Simulation summary

With DD-PBE0 on HSE06 geometries, we obtain for B on Mg's site next to F on O's site in MgO [Fm-3m] (charge -1, spin 1/2, about Cs symmetry) a net spin on all the B atoms of 0.65 electrons, a net spin on all the F atoms of 0.01 electrons, a net spin on all the Mg atoms of 0.11 electrons and a net spin on all the O atoms of 0.23 electrons.

Calculations on the vacancy-H pair (V_B–H_i) in cubic boron nitride (defect charge 0, total spin 1, approximate point group C3v) with HSE yield a net spin on all the B atoms of -0.03 electrons, a net spin on all the H atoms of 0.03 electrons and a net spin on all the N atoms of 2.00 electrons.

Calculations on the B-Mg pair (B_Si–Mg_Si) in 4H-carborundum [P63mc] (4H host, +1 charge state, spin-1 center on two quasi-cubic Si sites, symmetry close to C1) with DD-PBE0 on HSE06 geometries yield a net spin on all the B atoms of 0.00 electrons, a net spin on all the C atoms of 1.82 electrons, a net spin on all the Mg atoms of 0.09 electrons and a net spin on all the Si atoms of 0.09 electrons.